Simulation summary

formula, case, method, remark, segregation energy from a substitutional site in bulk Ti (negative if bound) [eV]
cadmium at the (10-12)[1-210] symmetric tilt grain boundary in hcp titanium, "substitutional at a Ti site 3.6 Å from the GB plane, one solute per 0.81 nm²", r2SCAN, this method missed its lab check; the host has moments that may be an artifact, -0.02